DFT results

* the reaction SiCl3I* → SiCl3* + I* on Si-terminated C54-TiSi2(111): optB88-vdW//rev-vdW-DF2 (remark: the same calculation in rev-vdW-DF2 missed its lab check) activation energy (E_a) relative to the adsorbed reactant state 0.28 eV, E_TS − E(gas-phase reactant) -0.30 eV
* dissociation of adsorbed Ir(CH2CHCH2)3 into adsorbed Ir(CH2CHCH2)2(CH2CCH2) and H on Ir(111): optB88-vdW//rev-vdW-DF2 (remark: the same calculation in rev-vdW-DF2 missed its lab check) activation energy (E_a) relative to the adsorbed reactant state 0.37 eV, E_TS − E(gas-phase reactant) -1.03 eV
* CH2OH* dissociation to HCHO* + H* over the hexagonal MoSi2(10-11) surface with Si termination: RPBE//rev-vdW-DF2 (remark: the surface itself rearranges) activation energy (E_a) relative to the adsorbed reactant state 0.63 eV
* reaction Ru(Me-amd)(CO)2* → Ru(CO)2* + Me-amd* on Ru(10-15), Me-amd: N,N'-dimethylacetamidinate: r2SCAN+rVV10//rev-vdW-DF2 (remark: the same calculation in rev-vdW-DF2 missed its lab check) activation energy (E_a) relative to the adsorbed reactant state 0.24 eV
* reaction Co(Me-amd)2* → Co(Me-amd)* + Me-amd* on Al/Co-terminated CoAl(110), Me-amd: N,N'-dimethylacetamidinate: optB88-vdW//rev-vdW-DF2 (remark: the same calculation in rev-vdW-DF2 missed its lab check; DFT didn't follow the whole path) activation energy (E_a) relative to the adsorbed reactant state 0.43 eV, E_TS − E(gas-phase reactant) -3.17 eV
* dissociation of adsorbed CH3NHCH2CH2N(CH3)CH3 into adsorbed CH3N(CH3)CH2CH2NCH3 and H on the Ni/Si-terminated NiSi(111) surface: optB88-vdW//rev-vdW-DF2 (remark: the same calculation in rev-vdW-DF2 missed its lab check) activation energy (E_a) relative to the adsorbed reactant state 0.66 eV, E_TS − E(gas-phase reactant) -1.24 eV
* MoN* dissociation to Mo* and N* on the Mo(111) surface: RPBE//rev-vdW-DF2 activation energy (E_a) relative to the adsorbed reactant state 0.80 eV
* dissociation of adsorbed AlHCl2 into adsorbed AlCl2 and H on W(110): optB88-vdW//rev-vdW-DF2 (remark: the same calculation in rev-vdW-DF2 missed its lab check; the top lies below the separated reactants or products) activation energy (E_a) relative to the adsorbed reactant state 0.11 eV, E_TS − E(gas-phase reactant) -2.76 eV
* the reaction C2H4* → CH2CH* + H* on Al-terminated θ-CuAl2(001): rev-vdW-DF2 (remark: this method missed its lab check) activation energy (E_a) relative to the adsorbed reactant state 1.39 eV, E_TS − E(gas-phase reactant) 0.20 eV
* loss of one H atom from adsorbed CH3C(CH2)CH3 to the surface, forming CH3C(CH)CH3* and H*, on Si-terminated TaSi2(10-12): optB88-vdW//rev-vdW-DF2 (remark: the same calculation in rev-vdW-DF2 missed its lab check) activation energy (E_a) relative to the adsorbed reactant state 0.76 eV, E_TS − E(gas-phase reactant) -0.14 eV
* decomposition of surface-bound CH3OH to surface-bound CH2OH and H on Rh(111) with 6.0 coadsorbed CO per nm², 1.01 nm² surface supercell: optB88-vdW//rev-vdW-DF2 (remark: the same calculation in rev-vdW-DF2 missed its lab check on clean surfaces' barriers) activation energy (E_a) relative to the adsorbed reactant state 0.83 eV, reverse activation barrier from the separately adsorbed products 0.71 eV, ΔΔE_TS (covered − clean, each vs. gas phase) -0.41 eV
* dissociation of adsorbed ZnCl2 into adsorbed ZnCl and Cl on Cu(111): r2SCAN+rVV10//rev-vdW-DF2 (remark: the same calculation in rev-vdW-DF2 missed its lab check; the saddle is mainly another motion than the bond's breaking) activation energy (E_a) relative to the adsorbed reactant state 0.06 eV, E_TS − E(gas-phase reactant) -1.62 eV
* dissociation of adsorbed CHCHC into adsorbed CCHC and H on Co(0001): r2SCAN+rVV10//rev-vdW-DF2 (remark: the same calculation in rev-vdW-DF2 missed its lab check) activation energy (E_a) relative to the adsorbed reactant state 0.86 eV
* reaction AlH(CH3)2* → AlH(CH3)* + CH3* on Al/Ni-terminated NiAl(110) precovered with 8.5 CO per nm², 0.94 nm² surface supercell: RPBE//rev-vdW-DF2 (remark: the reactant is unbound in this method, so this means little) activation energy (E_a) relative to the adsorbed reactant state 0.86 eV
* the reaction Al(acac)Cl* → Al(acac)* + Cl* on Al/Ir-terminated IrAl(110), acac: acetylacetonate: rev-vdW-DF2 (remark: this method missed its lab check) activation energy (E_a) relative to the adsorbed reactant state 0.86 eV
* scission of HCN* into CH* and N* on the (011) face of IrSi terminated by Si (axes b < a < c): rev-vdW-DF2 (remark: this method missed its lab check; a much lower path may exist) activation energy (E_a) relative to the adsorbed reactant state 2.30 eV, E_TS − E(gas-phase reactant) 1.01 eV
* dissociation of adsorbed C2H2 into 2 adsorbed CH on the Al-terminated Al3Ti(110) surface: r2SCAN+rVV10//rev-vdW-DF2 (remark: the same calculation in rev-vdW-DF2 missed its lab check) activation energy (E_a) relative to the adsorbed reactant state 0.82 eV, E_TS − E(gas-phase reactant) -1.58 eV
* elementary step SiBrI3* + * → SiBrI2* + I* on tetragonal WSi2(112) with Si termination: RPBE//rev-vdW-DF2 (remark: an adsorbate has partly split) activation energy (E_a) relative to the adsorbed reactant state 0.03 eV
* reaction Al(CH3)2(Cp)* → Al(CH3)2* + (Cp)* on Al-terminated γ-TiAl(110): RPBE//rev-vdW-DF2 (remark: only an estimate, as no saddle converged; further bonds break past the saddle; the reactant is unbound in this method, so this means little) activation energy (E_a) relative to the adsorbed reactant state 0.38 eV
* elementary step SiCl2I2* → SiCl2I* + I* on the Ni-terminated (100) surface of δ-Ni2Si (axes b < a < c): optB88-vdW//rev-vdW-DF2 (remark: the same calculation in rev-vdW-DF2 missed its lab check; the barrier may be too low, as DFT didn't follow the whole path) activation energy (E_a) relative to the adsorbed reactant state 0.25 eV, E_TS − E(gas-phase reactant) -1.48 eV
* elementary step Al(Me-AMD)I* → AlI* + Me-AMD* over the Al–Sc-terminated (111) surface of Al3Sc, Me-amd: N,N'-dimethylacetamidinate: r2SCAN+rVV10//rev-vdW-DF2 (remark: the same calculation in rev-vdW-DF2 missed its lab check; DFT didn't follow the whole path) activation energy (E_a) relative to the adsorbed reactant state 0.54 eV
* the reaction SiCl2OCH(CH2N(CH3)2)(CH3)* → SiClOCH(CH2N(CH3)2)(CH3)* + Cl* on Si-terminated NiSi2(111): rev-vdW-DF2 (remark: this method missed its lab check) activation energy (E_a) relative to the adsorbed reactant state 0.90 eV
* reaction (Cp)* → CHCHCHCHCH* on Si-terminated MnP-type RhSi(011) (axes b < a < c): r2SCAN+rVV10//rev-vdW-DF2 (remark: the same calculation in rev-vdW-DF2 missed its lab check) activation energy (E_a) relative to the adsorbed reactant state 1.90 eV
* *Ru(PF3)4 → *Ru(PF3)3 + *PF3 on the Al-terminated (100) facet of RuAl: RPBE//rev-vdW-DF2 activation energy (E_a) relative to the adsorbed reactant state 1.13 eV
* reaction Ta(NH3)* → Ta* + NH3* on N-terminated ε-TaN(10-11): optB88-vdW//rev-vdW-DF2 (remark: the same calculation in rev-vdW-DF2 missed its lab check) activation energy (E_a) relative to the adsorbed reactant state 1.07 eV
* dissociation of adsorbed CHCHC(CHC)CHCH into adsorbed CHCHC(CHC)CHC and H on Ni(111): rev-vdW-DF2 (remark: this method missed its lab check) activation energy (E_a) relative to the adsorbed reactant state 0.58 eV
* dissociation of adsorbed cyclo[CH(SiH2)CHCHCHCH] into cyclo[CH(SiH)CHCHCHCH]* and H* on Co/Si-terminated CoSi2(110): r2SCAN+rVV10//rev-vdW-DF2 (remark: the same calculation in rev-vdW-DF2 missed its lab check; the saddle has no imaginary mode on a rigid slab) activation energy (E_a) relative to the adsorbed reactant state 0.22 eV
* dissociation of adsorbed CH3O into adsorbed HCHO and H on the Co/Si-terminated CoSi(100) surface: rev-vdW-DF2 (remark: this method missed its lab check) activation energy (E_a) relative to the adsorbed reactant state 0.73 eV
* loss of one H atom from adsorbed CH2N to the surface, forming HCN* and H*, on Si-terminated Mo5Si3(110): rev-vdW-DF2 (remark: this method missed its lab check; the barrier may be too low, as DFT didn't follow the whole path) activation energy (E_a) relative to the adsorbed reactant state 1.13 eV
* loss of one H atom from adsorbed C2H4 to the surface, forming CH2CH* and H*, on Si-terminated NbSi2(10-12): optB88-vdW//rev-vdW-DF2 (remark: the same calculation in rev-vdW-DF2 missed its lab check) activation energy (E_a) relative to the adsorbed reactant state 0.88 eV, E_TS − E(gas-phase reactant) -0.22 eV
* the reaction CH3O* → HCHO* + H* on N/Ti-terminated TiN(100): optB88-vdW//rev-vdW-DF2 (remark: the same calculation in rev-vdW-DF2 missed its lab check) activation energy (E_a) relative to the adsorbed reactant state 1.77 eV